Simulation summary

| Crystal | Space group | Case | Method | Work function Φ [eV] |
|---|---|---|---|---|
| monoclinic Fe₂Ni₈Ge(100) slab | C2/m | - | r2SCAN meta-GGA | 4.66 |
| orthorhombic BaMg₅Au₃(001) slab | Cmcm | - | r2SCAN meta-GGA | 2.72 |
| NaAu2Ga | Pnma | (301) surface | r2SCAN meta-GGA | 3.83 |
| HfTi3N | Pmn21 | (010) surface | r2SCAN meta-GGA | 3.42 |
| Er3TlS | Pnma | (102) surface | r2SCAN meta-GGA | 3.54 |
| rhombohedral Fe₄CoAl₂(0001) slab | R3̄m | - | r2SCAN meta-GGA | 4.34 |
| Er3RuC4 | Immm | (114) surface | r2SCAN meta-GGA | 2.98 |
| trigonal Rh₃CuAl₂(101̄3) slab | P3̄m1 | - | r2SCAN meta-GGA | 4.74 |